formula & space group & case & theory & electronic DOS in a window of about ±0.4 eV centered on the Fermi energy [states/eV per atom] \\
\hline
YMo2Si2C & P4/mmm & neutral Y vacancy, 48-atom cell & PBEsol & 0.515 \\
As3Ca6O2 & I4/mmm, No. 139 & - & MS-B86bl & 0.518 \\
Au-Cu-Ga compound Au6Cu3Ga2 & P-1, No. 2 & neutral Au_Ga, 33-atom cell & r2SCAN+SOC & 0.278 \\
hafnium titanium carbide (Hf2Ti6C5) & Cm, No. 8 & - & SG4 & 0.496 \\